Simulation summary

* a-HfO₂ with a surface OH coverage of 6.7 per nm², HfCl4 adsorbed on a full inhibitor layer of 2,2,6,6-tetramethyl-3,5-heptanedione (enol) (bound by Hthd + OH* → C11H19O2* + H2O; 1.7 per nm²), 1.19 nm² slab cell, gas phase at 10 Pa: transition-state theory on ωB97M-V//r2SCAN+rVV10 (remark: not checked against measurements; one patch of a glass that a learned potential made; with estimated vibrations) base-10 logarithm of the equilibrium fractional coverage of the intact adsorbate at 250 °C, without reactions -8.2